compound, system, method, remark, result
clean Co(0001), "surface Co atom (bonded to H and 9 Co; level with the adsorbate-free surface's top heavy atom; one of 2 alike) beside reacted BuSH (split into C4H9S (on Co) and H (on Co)), coverage = 1.19/nm2", r2SCAN ΔSCF on r2SCAN+rVV10 geometries, "its lab check passed, but had no case like this; its calibration, in a metal, may not carry over; other products may be lower; about the mean of a spin-split line", "core-level Co 2p3/2 binding energy (from the Fermi level, calibrated to one measured line) 778.35 eV"
an isolated pair of neutral K and Cu atoms, "lowest electronic state found, head-on collision, by centre-of-mass energy", scalar-relativistic PBE0, not checked against measurements, distance of closest approach (at 1 eV) 1.879 Å; distance of closest approach (at 3 eV) 1.697 Å; distance of closest approach (at 10 eV) 1.440 Å; distance of closest approach (at 30 eV) 1.197 Å; distance of closest approach (at 100 eV) 0.925 Å; distance of closest approach (at 300 eV) 0.704 Å
gas-phase reaction RuF3 → RuF2 + F, -, a collision-limit estimate on CCSD(T)//PBE0-D3(BJ) with Lindemann falloff, not checked against measurements; spin-orbit coupling is treated only roughly, "log10 of an upper bound on the rate constant in s⁻¹ (300 °C, in 100 Pa of N2) -14.3"
gaseous SiH3(OtBu), name: (tert-butoxy)silane, ωB97M-V//ωB97X-D3(BJ), -, change in the cation's energy on relaxing from the neutral's geometry -0.53 eV
single Pt adatom at an A-type step on Pt(111), -, PBEsol, -, distance to the nearest Pt atom (at the step's foot) 2.59 Å; Bader charge (at the step's foot) -0.04 e; magnitude of its Hirshfeld spin moment (at the step's foot) 0.00 μB
amorphous In-Ga-Zn oxide (In:Ga:Zn = 2:2:1), "In atom (bonded to 5 O at 2.03 to 2.34 Å), defect-free, quenched sample 2", LAK on r2SCAN geometries, "such values missed their lab check, which had only other elements; a learned potential made the glass", quadrupole coupling C_Q of ¹¹⁵In -191 MHz
Co at the (11-21)[1-100] symmetric tilt grain boundary in hcp Ru, "substituting for Ru 0.7 Å from the boundary plane, one solute atom per 0.84 nm²", r2SCAN, this method missed its lab check, segregation energy from a substitutional site in bulk Ru (negative if bound) -0.39 eV
"first transition state in the aqueous oxidation of the Si-Si bond of Si(OH)2-Si on an edge of a ten-atom cage cut from silicon and capped with H, as on a (100) face (a cluster model of silicon) by H2O2", "3 further explicit waters, etchant at 1 mol/L, multistep oxidation; at this point: Si-O forms and H transfer", B3LYP-D4/C-PCM, -, Si-Si distance (bond to the leaving group) 2.375 Å; magnitude of the imaginary frequency 491 cm-1; Si-O distance (forming bond) 2.012 Å; angle between the forming bond and the bond to the leaving group 82 degrees
pristine (-111) facet of m-HfO2, "surface Hf atom (bonded to 7 O, and to Cl of the adsorbate; 1.5 Å below the adsorbate-free surface's top heavy atom) beside the adsorbed product of the step HfCl3* → HfCl2* + Cl* (earlier: HfCl4 dissociates at its bond to Cl), coverage = 0.76/nm2", HSE06 ΔSCF on r2SCAN+rVV10 geometries, "its lab check passed, but had no case like this; its calibration, in a metal, may not carry over; the product may have lower forms; less sure for a transition metal in a compound", "core-level Hf 4f7/2 binding energy (from the vacuum level of the adsorbate-free surface, calibrated to one measured line) 21.58 eV"
amorphous TiO2, "reaction Ti-O + H2 → Ti-H + H-O of one molecule with one Ti-O bond, at one 1.92 Å bond picked as typical, with the attacked Ti bonded to 6 O, and the leaving O to 3 Ti at angles of 97° and 155° to the bond", transition-state theory on r2SCAN+rVV10, not checked against measurements; a learned potential made the glass; other bonds change too; reducing the cations instead may be far more favourable; the attacked bond doesn't fully break; no tunnelling or back reaction, "log10 of the prefactor in s⁻¹ (including the zero-point term, 25 °C) 12.3; log10 of the prefactor in s⁻¹ (including the zero-point term, 400 °C) 12.6; log10 of the prefactor in s⁻¹ (including the zero-point term, 900 °C) 12.6"
Al(CH3)Cl2(ads) → AlCl2(ads) + CH3(ads) on mixed-terminated (Al/Co) CoAl(110), -, optB88-vdW//rev-vdW-DF2, the same calculation in rev-vdW-DF2 missed its lab check, activation barrier from the adsorbed reactant 0.60 eV; energy of the transition state relative to the gas-phase reactant -1.17 eV
"F adsorbed on clean GaN(10-10), coverage 18.3 nm⁻²", 0.99 nm² supercell, HSE06//r2SCAN+rVV10, "a rebuilt layer, which a real surface needn't reach", shift of the vacuum level from the unmodified surface (against the potential deep in the slab) 2.92 eV